Calculated properties

According to r²SCAN, Sc4TaTiCo6 (space group I4/mmm) (remark: doubtful) has a magnetic moment of 0.28 μB per atom. According to r²SCAN, YCr2AlO6 (space group R3) (R3 order with 100% unlike pairs) has a magnetic moment of 0.60 μB per atom. According to MS-PBEl, Mg2MnSe3 (space group Imm2) (spins up-up-down) has a magnetic moment of 0.28 μB per atom. At the GGA-PBEsol level, Hf2FeN (space group P6_3/mmc) shows a magnetic moment of 0.18 μB per atom. At the HSE12s level, TiZnSn (space group P6_3/mmc) shows a magnetic moment of 0.50 μB per atom. At the rVV10 level, Mn2Ir4GaAl (space group P4/mmm) shows a magnetic moment of 1.01 μB per atom. At the HSE06 level, Fe6IrSi (space group R-3m) shows a magnetic moment of 2.38 μB per atom. According to SCAN+rVV10, Mn3FeGe2F12 (space group C2) has a magnetic moment of 1.06 μB per atom. At the GGA-PBEsol level, MnAu6Cd (space group C2/m) shows a magnetic moment of 0.52 μB per atom. At the sX-LDA level, Ba2SrRuSe6 (space group R-3) shows a magnetic moment of 0.39 μB per atom. At the WC level, Fe2Pd (space group P-3m1) shows a magnetic moment of 1.98 μB per atom. According to r²SCAN, Re3FePdNi3 (space group P4mm) has a magnetic moment of 0.49 μB per atom. According to LAK, vanadium monoxide (space group P-62m) (on the lattice of TiO) has a magnetic moment of 0.57 μB per atom. At the SOGGA level, Tl2NiSnTe4 (space group I-42m) shows a magnetic moment of 0.00 μB per atom. At the HSE06 level, CsInVCl6 (space group P312) (spins up-down-up-down) shows a magnetic moment of 0.00 μB per atom. According to GGA-PBEsol, Tl2RuCl2Br4 (space group C2/m) has a magnetic moment of 0.22 μB per atom.